{"compound": "Sn2Fe", "space_group": "Fddd", "system": "FM spin arrangement", "method": "DFT-PBEsol", "density of states within about 0.4 eV of the Fermi energy [states/eV per atom]": 0.741, "spin polarisation of the electronic states near the Fermi level [%]": -26.17, "maximum atom-resolved spin moment [μB]": 1.736, "experiment": "Sn2Fe (tetragonal, I4/mcm): ordered moment 1.6 μB (for Fe, neutron diffraction)"}
{"compound": "InGa6P4Sb3", "space_group": "Cm", "system": "+1.5% uniaxial strain along [010]", "method": "DFT-PBEsol", "remark": "doubtful: the gap is so narrow that the bands may be crossed or inverted", "calculated smallest valence-to-conduction band gap at the same k-point [eV]": 0.078}